Computed values

We ran r2SCAN meta-GGA on sodium thioarsenite (space group P2_13) and found that its strongest infrared line is 343 cm-1, its strongest infrared line's intensity is 407 km/mol, its total infrared intensity is 1618 km/mol and its highest polar longitudinal frequency is 377 cm-1.
When BaTbAgS3 (barium terbium silver sulfide) (space group C2/m) is calculated with r²SCAN+rVV10, the formation energy is -1.91 eV per atom.
When Li6TeO6 (space group R-3) is calculated with r2SCAN meta-GGA, the vibrational free energy (50 K) is 76 meV/atom, the vibrational free energy (100 K) is 75 meV/atom, the vibrational free energy (200 K) is 70 meV/atom, the vibrational free energy (298 K) is 58 meV/atom, the vibrational free energy (600 K) is -13 meV/atom and the vibrational free energy (1000 K) is -162 meV/atom.
We ran r²SCAN+SOC on hole transport in WSb2O6 (space group P-1) and found that its Seebeck coefficient at 300 K (doping 1e+18 per cm³) is 622 μV/K, its Seebeck coefficient at 300 K (doping 1e+19 per cm³) is 424 μV/K, its Seebeck coefficient at 300 K (doping 1e+20 per cm³) is 231 μV/K and its Seebeck coefficient at 300 K (doping 1e+21 per cm³) is 75 μV/K.
We ran r2SCAN meta-GGA on La3TaO7 (lanthanum tantalum oxide) (space group P-1) (at 600 K) and found that its cubic forces at classical thermal displacements percent of harmonic is 21, its four phonon percent of heat carrying phonons scattering is 11 and its tunnelling percent of conductivity is 34.
We ran r2SCAN meta-GGA on Na3VO4·3H2O (space group R3) (remark: without LO-TO splitting) and found that its highest zone-center phonon is 3315 cm⁻¹.
We ran HSE06+SOC on hole transport in KCu3Te2 (potassium copper telluride) (space group C2/m) and found that its highest power factor over relaxation time (300 K) is 12 ×10¹⁰ W/(m K² s), its highest power factor over relaxation time (600 K) is 23 ×10¹⁰ W/(m K² s) and its highest power factor over relaxation time (900 K) is 33 ×10¹⁰ W/(m K² s).
When hole transport in Bi6GeSe10 (space group R-3m) is calculated with HSE06+SOC, the Seebeck coefficient at 300 K (doping 1e+18 per cm³) is 278 μV/K, the Seebeck coefficient at 300 K (doping 1e+19 per cm³) is 122 μV/K, the Seebeck coefficient at 300 K (doping 1e+20 per cm³) is 117 μV/K and the Seebeck coefficient at 300 K (doping 1e+21 per cm³) is 39 μV/K.
When ScBa2HO3 (space group I4mm) (at 600 K) is calculated with r2SCAN meta-GGA, the lattice thermal conductivity is 2.7 W/(m K), the isotopically pure lattice thermal conductivity is 2.7 W/(m K), the lattice thermal conductivity in 100 nm grains is 2.0 W/(m K), the lattice thermal diffusivity is 1.2 mm²/s, the isochoric heat capacity is 2.31 MJ/(m³ K) and the heat capacity weighted anharmonic linewidth percent of frequency is 7.7.
We ran r²SCAN+SOC on hole transport in cesium cyclopentadienide (space group Pnma) (remark: The holes are so heavy that they may hop rather than move in bands, which the calculation assumes) and found that its Seebeck coefficient at 900 K (doping 1e+18 per cm³) is 869 μV/K, its Seebeck coefficient at 900 K (doping 1e+19 per cm³) is 671 μV/K, its Seebeck coefficient at 900 K (doping 1e+20 per cm³) is 472 μV/K and its Seebeck coefficient at 900 K (doping 1e+21 per cm³) is 273 μV/K.
We ran r²SCAN+SOC on electrons in NaAuSe2 (space group P21/c) (remark: The undoped crystal's own electrons and holes change the coefficient by 10 μV/K or more up to 10¹⁸ per cm³ at 900 K, and the second set's often at heavier doping and lower temperature too. Those values hang on the gap, and on giving electrons and holes the same relaxation time. r2SCAN usually makes a gap too narrow. HSE06 gives these bands a gap of 1.56 eV) and found that its Seebeck coefficient at 900 K (doping 1e+18 per cm³) is -548 μV/K, its Seebeck coefficient at 900 K (doping 1e+19 per cm³) is -554 μV/K, its Seebeck coefficient at 900 K (doping 1e+20 per cm³) is -361 μV/K and its Seebeck coefficient at 900 K (doping 1e+21 per cm³) is -162 μV/K.
We ran r2SCAN meta-GGA on AlKAs2O7 (space group P-1) and found that its rms displacement at 298 K (As, a) is 0.069 Å, its rms displacement at 298 K (As, b) is 0.069 Å, its rms displacement at 298 K (As, c) is 0.068 Å, its rms displacement at 298 K (O, a) is 0.096 Å, its rms displacement at 298 K (O, b) is 0.094 Å and its rms displacement at 298 K (O, c) is 0.094 Å.